Calculated properties

binary-encounter-Bethe (BEB) theory on Hartree-Fock orbitals with an ωB97M-V threshold gives gaseous Ru(EtCp)Et (name: ethyl(ethylcyclopentadienyl)ruthenium) (remark: not checked against measurements; Hartree-Fock's electronic state may differ from DFT's) a Maxwellian-averaged ionization rate coefficient at an electron temperature of 2 eV of 1.6e-15 m³/s, a Maxwellian-averaged ionization rate coefficient at an electron temperature of 3 eV of 8.8e-15 m³/s, a Maxwellian-averaged ionization rate coefficient at an electron temperature of 5 eV of 4.5e-14 m³/s and a Maxwellian-averaged ionization rate coefficient at an electron temperature of 10 eV of 2.1e-13 m³/s. r²SCAN predicts that interstitial O in amorphous In-Ga-Zn oxide (In:Ga:Zn = 1:2:1) (charge -1, with O bonded to Zn at 2.03 Å, Ga at 2.03 Å, Ga at 2.10 Å, Zn at 2.14 Å) (remark: a learned potential made the glass) has an atoms-in-molecules (AIM) charge on that oxygen atom of -1.02 e. ωB97X-D3(BJ) predicts that the transition structure for the gas-phase insertion reaction between MoF₆ and SiCl₂ to give Mo(SiCl₂F)F₅ (singlet pathway) has an imaginary-mode wavenumber (magnitude) of 113 cm-1 and a Hirshfeld fragment charge (first reactant) of 0.01 e. LAK on r2SCAN geometries predicts that an O atom (bonded to 1 In and 2 Ga; 3.60 Å from the defect) at interstitial H (charge -1; as H on metal; nearest metals Zn at 1.6 Å, Ga at 1.8 Å, Ga at 2.7 Å, Ga at 3.4 Å and Ga at 3.4 Å) in amorphous In-Ga-Zn oxide (In:Ga:Zn = 1:4:1) (remark: such values missed their lab check; a learned potential made the glass; usually not the lowest form at this charge) has a ¹⁷O quadrupolar coupling constant C_Q of 3.84 MHz. rev-vdW-DF2 gives free-standing GaS monolayer with Zn at the Ga site (remark: not checked against measurements) a formation energy when neutral (from hcp Zn and solid Ga) of 0.93 eV. r2SCAN+rVV10 gives a surface O atom (bonded to H and 2 Al, and to Zr of the adsorbate; donating an H bond to O; 0.1 Å above the adsorbate-free surface's top heavy atom) beside intact adsorbed Zr(NMe2)4 on hydroxylated α-Al₂O₃(0001) surface with 15.3 bridging OH groups per nm² (adsorption density 0.73 nm⁻²) a bond length d(O-H) of 0.98 Å, a min. O-Al bond distance of 1.87 Å, an O-Al bond length (max) of 2.08 Å, a d(O–Zr_ads) of 2.49 Å and a H-to-acceptor separation in the H bond donated to oxygen of 1.82 Å. detailed balance with unit sticking on optB88-vdW//rev-vdW-DF2 predicts that WO₂I surface species on an WSi₂(112) slab (tetragonal, Si-terminated) (remark: the same calculation in rev-vdW-DF2 missed its lab check on binding energies) has a log10(k_des/s⁻¹) at 200 °C of -32.7, a log10(k_des/s⁻¹) at 300 °C of -23.7 and a log10(k_des/s⁻¹) at 400 °C of -17.4. HSE06 on r2SCAN geometries predicts that an O atom (bonded to 4 In; 2.37 Å from the defect) at an O vacancy holding two H (charge +2; as one H on metal and a hydroxyl; the missing O was bonded to 2 In and 2 Ga; nearest metals Ga at 2.0 Å, In at 2.2 Å, Ga at 2.2 Å, In at 2.7 Å and Ga at 3.4 Å) in amorphous In-Ga oxide (In:Ga = 3:1) (remark: such values missed their lab check; a learned potential made the glass) has a ¹⁷O quadrupolar coupling constant C_Q of 1.88 MHz. transition-state theory on ωB97M-V//r2SCAN+rVV10 gives bis(cyclopentadienyl)dimethylhafnium adsorbed on a full inhibitor layer of (dimethylamino)trimethylsilane (bound by SiMe3(NMe2) + H* → SiC3H9* + C2H7N; 2.8 per nm²), less one molecule per cell, on amorphous SiO₂ with 4.1 OH per 100 Å² of surface (1.45 nm² surface unit cell, gas-phase pressure of 10 Pa) (remark: not checked against measurements; one patch of a glass that a learned potential made; the slab has a lower form; with estimated vibrations) a log10 of the equilibrium fractional coverage of the molecular (non-dissociated) precursor state at 250 °C, ignoring its reactions of -6.2. LAK on r2SCAN geometries gives an O atom (bonded to 1 Ga and 3 Zn; 3.77 Å from the defect) at interstitial H (charge -1; as a hydroxyl; nearest metals Zn at 2.3 Å, Zn at 2.5 Å, In at 2.6 Å, In at 2.6 Å and Ga at 3.0 Å) in amorphous InGaZnO4 (cooled at 3 K/ps) (remark: such values missed their lab check; a learned potential made the glass; it may ionize in a larger cell; metals trap two of the electrons, and in HSE06 such forms are almost never as stable as charge +1) a ¹⁷O quadrupolar coupling constant C_Q of 2.76 MHz. HSE06 predicts that a Sb substitutional on Te (SbTe) in 2H-molybdenum(IV) telluride (P6₃/mmc, #194) (remark: may be too deep; not checked against measurements) has a (0/-) level relative to the valence band maximum of 0.20 eV and a (0/-) level's depth below the conduction band minimum of 1.01 eV. PBEsol + Landauer transport gives the Sc-rich antiphase boundary on (2 1 0) with displacement vector 1/2[1 -1 1] in CsCl-type ScAl (remark: the same calculation in r2SCAN missed its lab check on pure metals' clean boundaries; without spin, though a magnetic state lies lower) a specific resistance of 3.00 fΩ m², an average electron reflection coefficient of 53.4 % and a Landauer conductance per unit cross-sectional area of 0.1782 ×10¹⁵ S/m².